Simulation summary

DFT (r2SCAN) predicts that monoclinic Ir₂NiSe₄ [No. 12] has an average distance from the Ir site to its 7 nearest neighbors of 2.551 Å.